Calculated properties

HSE06 gives Bi2O3 [P-421c] a calculated Eg^dir of 2.56 eV. When Bi2O3 (P-421c) is measured, the band gap is 2.58 eV (β, tetragonal).
PBEsol predicts that BaCd₂Pb₂ [#139] has a lowest zone-centre optical mode frequency of 34 cm⁻¹, an ω_max(Γ) without LO-TO splitting of 160 cm⁻¹ and a frequency of Ba vibrating in phase with its periodic images of 58 cm⁻¹.
r2SCAN gives Mg₅ScAl₇Si₅N₁₈ [#1] a static dielectric constant ε0 of 9.1.
r2SCAN predicts that CrB-type YGe has an atomic volume of 22.7 Å³/atom.
G0W0 from r²SCAN (with r²SCAN's spin-orbit coupling added) gives TlInF₆ [#148] a calculated smallest direct gap from G0W0 with spin-orbit coupling of 6.15 eV and a lowest direct bandgap relative to the fundamental bandgap (one-shot GW with spin-orbit interaction) of 0.00 eV.
LDA gives Na3YF6 [R3] a total magnetic moment per atom of 0.00 μ_B/atom.
r²SCAN, of the electrons alone, at long wavelengths gives ScRu₂NbTe₂ [#115] a refractive index n of 4.098 and a birefringence Δn of 0.128.
PBEsol predicts that Li₄BaZn₄ [#164] has a mass density of 4.00 g cm⁻³ and an electronic density of states at the Fermi level N(EF) of 0.48 per eV per atom.
PBE predicts that Nb2Pd2Zn [I4/mmm] has a total magnetic moment per atom of 0.00 μ_B/atom.
r2SCAN predicts that K₂H [#164] has an electrical resistivity due to phonon scattering at 300 K along the least resistive direction of 8.13 uOhm cm, a ratio of the resistivity along the least conductive direction to that along the most conductive of 62.93, a phonon contribution to the resistivity at 77 K (Ziman formula, r2SCAN meta-GGA) of 1.33 uOhm cm, a phonon-limited temperature coefficient of resistivity α (r2SCAN, 300 K) of 0.48 % per K, a Drude relaxation time at 300 K (r2SCAN) of 62.5 fs and a r2SCAN plasma frequency of 2.54 eV.
r²SCAN+rVV10 predicts that PbPrCl₅ [#187] (remark: 4f moments left out) has a total magnetic moment per atom of 0.00 μ_B/atom.
the Bethe-Salpeter equation (on r²SCAN's bands) predicts that titanium oxydifluoride [#123] has a BSE-calculated electron–hole binding energy of the lowest-lying spin-singlet exciton of 0.960 eV, an E(first bright exciton) − E(S1) of 60 meV, a total oscillator strength of the lowest bright exciton of 9.55 per nm³, a polarization-maximized oscillator strength of the lowest bright excitonic transition of 28.6 per nm³ and a singlet–triplet energy gap ΔEST of 106.6 meV.